Calculated properties

We ran PBE on ordered Ge₁.₅Si₁.₅N₄ [P6̄] (remark: doubtful) and found that its harmonic mean of the directional hole effective masses is 8.889 mₑ. When ordered In₀.₅Ga₀.₅AlO₃ [Cm] (+1% [100] uniaxial strain) is calculated with PBE, the largest O–ligand distance in the first coordination shell is 1.987 angstrom and the mean transverse normal strain is -0.325 %. We ran PET-MAD-S 1.6 (machine-learned potential) on TiTaNbN₃ (titanium tantalum niobium nitride) [C2/c] and found that its average volume per atom is 10 Å³/atom. When ZrSi₃C₄ [Pm] (at p = 3 GPa) is calculated with PBE, the average volume per atom is 13 Å³/atom. We ran rigid-ion Morse (force field) on gamma-Mg₂GeO₄ (+2% biaxial strain in (110), no Poisson relaxation) and found that its strain-induced change in total energy is 9.809 meV/atom and its mean biaxial stress (tension positive) is 7.187 GPa. When sinoite (Si₂N₂O) is calculated with HSE06, the theoretical direct band gap is 6.443 eV. We ran PBE on K₂CuAs (potassium copper arsenide) [Cmcm] (-2.25% (001) biaxial strain) and found that its largest Cu–ligand distance in the first coordination shell is 2.350 angstrom and its ε⊥ (normal to the (001) plane) is 2.125 %. When HgMnSe₂ (mercury manganese selenide) [R3m] is calculated with PBE (remark: doubtful), the electronic density of states near the Fermi level (within about 0.2 eV) is 0.035 states/eV per atom and the spin polarization ratio near the Fermi energy is 45.48 %. When OsTcO₆ (osmium technetium oxide) [P4/mmm] is calculated with PBEsol, the electronic density of states near the Fermi level (within about 0.2 eV) is 0.286 states/eV per atom. When ordered CoGe₀.₄Si₀.₆ [P4/mmm] (at p = 8 GPa) is calculated with PBE, the magnetic moment is 0.3 Bohr magnetons per atom. We ran PBEsol on BiInO₃ (bismuth indium oxide) [R32] and found that its a is 5.792 angstrom, its lattice constant c is 15.11 angstrom, its mass density is 8.438 g/cm³, its average nearest-neighbour interatomic distance is 2.225 angstrom, its d_min(Bi–first shell) is 2.295 angstrom and its largest Bi–ligand distance in the first coordination shell is 2.470 angstrom. We ran optB88-vdW on ordered W₀.₅Mo₀.₅S₁.₅Se₀.₅ [P3m1] (+1% (0001) biaxial strain) and found that its average volume per atom is 19 Å³/atom. We ran PBEsol on Pt2Ir2GeSi3 [Pm] (on the lattice of Pt2Ni2GeSi3) and found that its average nearest-neighbour interatomic distance is 2.377 angstrom and its ⟨d⟩ from the Ir site to its 10 NNs is 2.595 angstrom. We ran HSE06@PBE on ordered TlIn₀.₅Ga₀.₅Se₂ [I4̄2m] (+4.5% [001] uniaxial strain) and found that its theoretical direct band gap is 1.326 eV. When ordered AlP₀.₂As₀.₈ [R3m] is calculated with HSE06, the theoretical direct band gap is 2.869 eV. We ran PBEsol on ZrSn₅N₈ (zirconium tin nitride) [F4̄3m] and found that its average volume per atom is 13 Å³/atom.